First-principles data

Rb$_7$LiPb$_8$O$_{12}$ (space group P1), (010)-oriented surface by r2SCAN meta-GGA -> specific surface energy 0.35 J/m^2
CoIr2 (space group P-3m1), (0001) surface by r2SCAN meta-GGA -> specific surface energy 1.91 J/m^2
CsNbWO$_5$F$_2$ (space group Pmn2$_1$), (010)-oriented surface by r2SCAN+rVV10 (remark: may be polar) -> specific surface energy 1.10 J/m^2
Mn$_2$ZnC (space group P6$_3$/mmc), (10-11)-oriented surface by r2SCAN meta-GGA -> specific surface energy 1.66 J/m^2
Cu$_2$Ti$_5$O$_{12}$ (space group P2$_1$/c), (100)-oriented surface by r2SCAN+U+rVV10 -> specific surface energy 0.79 J/m^2
Ba2SrO3 (space group Immm), (110) surface by r2SCAN meta-GGA -> specific surface energy 0.63 J/m^2
Hf$_2$OsTl (space group P4/mmm), (103)-oriented surface by r2SCAN meta-GGA -> specific surface energy 1.38 J/m^2
BaHgS$_2$ (space group I4/mcm), (112)-oriented surface by r2SCAN+rVV10 -> specific surface energy 0.44 J/m^2
SrLa$_3$Cr$_2$Ru$_2$O$_{12}$ (space group P1), (110)-oriented surface by r2SCAN meta-GGA -> specific surface energy 1.46 J/m^2
Ti$_2$Se$_3$S (space group R-3m), (10-11)-oriented surface by r2SCAN meta-GGA -> specific surface energy 0.57 J/m^2
K$_6$Bi$_2$O (space group R-3), (21-31)-oriented surface by r2SCAN+rVV10 -> specific surface energy 0.40 J/m^2
Sr$_4$Cd$_2$As$_2$Se$_3$ (space group P-3m1), (01-17)-oriented surface by r2SCAN+rVV10 -> specific surface energy 0.59 J/m^2
Nb$_3$Te$_2$Br$_4$ (space group P-1), (100)-oriented surface by r2SCAN+D4 -> specific surface energy 0.19 J/m^2
MgBe$_2$N$_2$ (space group P6$_3$/mmc), (10-13)-oriented surface by r2SCAN meta-GGA -> specific surface energy 1.60 J/m^2
Cu$_4$ZnSi$_2$S$_7$ (space group Cc), (041)-oriented surface by r2SCAN meta-GGA -> specific surface energy 0.46 J/m^2
PdAlTe2 (space group P-3m1), (0001) surface by r2SCAN+rVV10 -> specific surface energy 0.12 J/m^2